DFT results

Within AM05, Y3ScIn4 [P4/mmm, tetragonal] (remark: doubtful: it includes the strain energy of another functional's geometry) is found to have a formation enthalpy of -0.53 eV per atom.
Within HSE06+D3(BJ), Hf4SSeTe6 [Pm, monoclinic] is found to have a formation enthalpy of -0.99 eV per atom.
Within HSE06, Ir3Pt [R-3m, rhombohedral] (remark: doubtful: it includes the strain energy of another functional's geometry) is found to have a formation enthalpy of 0.04 eV per atom.
BiSeCl [Pnma] was studied in r²SCAN+D4, where its formation enthalpy equals -0.80 eV per atom.
TaCo [P6_3/mmc, hexagonal] was studied in PET-OMat-S (machine-learned potential), where its formation enthalpy equals -0.22 eV per atom.
Within rSCAN, Hg3BiI3 [Pm, monoclinic] (remark: doubtful: it includes the strain energy of another functional's geometry) is found to have a formation enthalpy of -0.32 eV per atom.
TaPtSi [Pnma, orthorhombic] was studied in PET-OMAD-S (machine-learned potential), where its formation enthalpy equals -0.77 eV per atom.
Within PBEsol, Mg4Rh8Al3Si [Pm-3m, cubic] is found to have a formation enthalpy of -0.82 eV per atom.
Within PBEsol, ZrNbNiP [P2_1/m, monoclinic] is found to have a formation enthalpy of -0.94 eV per atom.
Within r²SCAN+rVV10, YNi2Sb2 [P4/nmm, tetragonal] is found to have a formation enthalpy of -0.62 eV per atom.
Within PET-OMat-S (machine-learned potential), ScZrSe [P4/nmm] is found to have a formation enthalpy of -1.01 eV per atom.
CuHg2GaS4 [I-4, tetragonal] was studied in r²SCAN, where its formation enthalpy equals -0.48 eV per atom.
Ta3TiRu4Ni4Pt4 [Immm, orthorhombic] was studied in PBEsol, where its formation enthalpy equals -0.51 eV per atom.
Within PBEsol, LaAlGe2 [Cmcm, orthorhombic] is found to have a formation enthalpy of -0.54 eV per atom.
Within SevenNet-0 (machine-learned potential), Sc2Zr2SeS5 [Pm] is found to have a formation enthalpy of -1.65 eV per atom.
Within PBEsol, InGa4N2As3 [R3m] is found to have a formation enthalpy of 0.00 eV per atom.
La8Te3S9 [C2, monoclinic] was studied in r²SCAN, where its formation enthalpy equals -2.27 eV per atom.
La3Al4 [Immm, orthorhombic] was studied in SG4, where its formation enthalpy equals -0.36 eV per atom.
TiMo2Al2 [P4/mbm, tetragonal] was studied in r²SCAN, where its formation enthalpy equals -0.28 eV per atom.
Within r²SCAN+SOC, La4Pd2Ag5 [P2/m, monoclinic] (remark: doubtful: it includes the strain energy of another functional's geometry) is found to have a formation enthalpy of -0.43 eV per atom.
NbWSi2C4 [P3m1, trigonal] was studied in PBEsol, where its formation enthalpy equals 0.13 eV per atom.
Mg2CdHgSe4 [P3m1] was studied in N12 (remark: doubtful: it includes the strain energy of another functional's geometry), where its formation enthalpy equals -0.69 eV per atom.
Sr2PtSn6 [P-3m1, trigonal] was studied in LDA (remark: doubtful: it includes the strain energy of another functional's geometry), where its formation enthalpy equals -0.56 eV per atom.
Within r²SCAN+D3(BJ)-ATM, Ti5Ir6Zn [Immm, orthorhombic] is found to have a formation enthalpy of -0.89 eV per atom.